Simulation summary

amorphous HfO2 surface with 6.7 OH per nm², after dissociative adsorption Mo(cht)(CO)3 → Mo(cht)(CO)2* + CO, reaction Mo(cht)(CO)2* + H2 → MoH(CO)2(cht·H)*, supercell area 1.19 nm², p_gas = 10 Pa; transition-state theory on rev-vdW-DF2//r2SCAN+rVV10 (remark: not checked against measurements; a barrierless path may exist; a lower path may exist; one patch of a glass that a learned potential made; the precursor's own reaction is doubtful; the reference surface relaxed to a lower form; the saddle may be that of another motion; the surface rearranged as it relaxed); base-10 logarithm of the unimolecular rate constant from the adsorbed state in s⁻¹ at 250 °C: -3.1
clean TiN(100) surface, reaction Ru(tmm)(CO)3 → Ru(tmm)(CO)2* + CO* (Ru(tmm)(CO)3 = tricarbonyl(trimethylenemethane)ruthenium) at a full inhibitor layer of 1,3-dimethylimidazol-2-ylidene (bound by IMe → C5H7N2* + ½ H2; 3.4 per nm²), in-plane cell area 1.78 nm²; optB88-vdW//r2SCAN+rVV10 (remark: not checked against measurements; a product has no bond to the surface, and might desorb; its electronic state is in doubt); ΔEr for forming the adsorbed products from the non-interacting reactants: -0.34 eV